Within SevenNet-l3i5 (machine-learned potential), F6GeLiRb in No. 149 is found to have an energy of formation of -2.8 eV/atom.
Within LAK, a free-standing 2D crystal of At2Cd in No. 166 (1L) (remark: doubtful: it includes the strain energy of another functional's geometry) is found to have an energy of formation of -0.8 eV/atom.
AcCsS2 in No. 160 was studied in DFT-PBEsol, where its energy of formation equals -1.9 eV/atom.
Cr6Ge6Zr in No. 191 was studied in DFT-PBEsol, where its energy of formation equals -0.3 eV/atom.
AlAs2Ga4N3 in No. 1 was studied in PET-OMat-S+D3(BJ) (machine-learned potential), where its energy of formation equals -0.4 eV/atom.
Experiment gives BaTiO3 (P4mm) a formation enthalpy of -394.8 kcal/mol. Within MACE-MPA-0 (machine-learned potential), BTO in No. 12 is found to have an energy of formation of -3.2 eV/atom.
Within DFT (LDA), Mg2Hg4S2Te3Se in Cm (remark: doubtful: it includes the strain energy of another functional's geometry) is found to have an energy of formation of -0.5 eV/atom.
AuLa3S6 in No. 2 was studied in r²SCAN+SOC (remark: doubtful: it includes the strain energy of another functional's geometry), where its energy of formation equals -1.9 eV/atom.
Mg3IrAu2 in P4/mmm was studied in DFT-HSE06 (remark: doubtful: it includes the strain energy of another functional's geometry), where its energy of formation equals -0.5 eV/atom.
Cu3Pd5Sn3 in Cm was studied in DFT-PBEsol, where its energy of formation equals -0.3 eV/atom.
Within DFT-HSE06, Al2GaRhSc3Sn2 in No. 38 (remark: doubtful: it includes the strain energy of another functional's geometry) is found to have an energy of formation of -0.8 eV/atom.
AuBa2BrO2 in No. 166 was studied in SevenNet-l3i5 (machine-learned potential), where its energy of formation equals -2.0 eV/atom.
Within PET-OMat-S+D3(BJ) (machine-learned potential), CsRbNiBi2 in Cmcm is found to have an energy of formation of -0.2 eV/atom.
Within mBEEF, Co2NiSi2Ti in No. 11 (remark: doubtful: it includes the strain energy of another functional's geometry) is found to have an energy of formation of -0.6 eV/atom.
Within BLYP, Ru2AgCu3 in Amm2 (remark: doubtful: it includes the strain energy of another functional's geometry) is found to have an energy of formation of 0.5 eV/atom.
Al2O5Sr2 in No. 46 was studied in DFT-HSE06, where its energy of formation equals -3.1 eV/atom.
Within DFT-HSE06, Al8Fe3RuTi4 in No. 215 is found to have an energy of formation of -0.2 eV/atom.
Within DFT-r2SCAN, Ge2NiPt3 in No. 26 is found to have an energy of formation of -0.3 eV/atom.
Within r²SCAN+SOC, C4NbTa7 in No. 156 is found to have an energy of formation of -0.7 eV/atom.
Within DFT-r2SCAN, a free-standing 2D crystal of HfO6SiSn2 in No. 146 (1L) (remark: doubtful: it includes the strain energy of another functional's geometry) is found to have an energy of formation of -2.5 eV/atom.
Within DFT-HSE06, FeSiTi in No. 62 (remark: doubtful: it includes the strain energy of another functional's geometry) is found to have an energy of formation of -0.4 eV/atom.
Within r²SCAN+D3(BJ), MoSe6VW in No. 8 is found to have an energy of formation of -0.7 eV/atom.
Cd3Se4Sn in No. 121 was studied in DFT-HSE06, where its energy of formation equals -0.6 eV/atom.
MoSe8VW2 in No. 3 was studied in MS2 (remark: doubtful: it includes the strain energy of another functional's geometry), where its energy of formation equals -0.5 eV/atom.
AgCuSr in No. 187 was studied in DFT-PBEsol, where its energy of formation equals -0.1 eV/atom.
Within r²SCAN+SOC, Hf4Sc3Zr4 in No. 71 (remark: doubtful: it includes the strain energy of another functional's geometry) is found to have an energy of formation of 0.1 eV/atom.
Within HSE06+D3(BJ), PtS3TeTi in No. 156 (remark: doubtful: it includes the strain energy of another functional's geometry) is found to have an energy of formation of -0.9 eV/atom.
Within DFT-HSE06, NbTaW6 in No. 44 (remark: doubtful: it includes the strain energy of another functional's geometry) is found to have an energy of formation of -0.1 eV/atom.
Within r²SCAN+D3(BJ), As3BiLa4O4Ti2Zn2 in No. 42 (remark: doubtful: it includes the strain energy of another functional's geometry) is found to have an energy of formation of -2.1 eV/atom.
In2NiPdSr2 in No. 31 was studied in DFT-PBEsol, where its energy of formation equals -0.4 eV/atom.
Within PET-OMat-S (machine-learned potential), C3Hf2Nb2 in No. 12 is found to have an energy of formation of -0.8 eV/atom.
Y2Ga2Se in R-3m was studied in DFT-HSE06 (remark: doubtful: it includes the strain energy of another functional's geometry), where its energy of formation equals -1.3 eV/atom.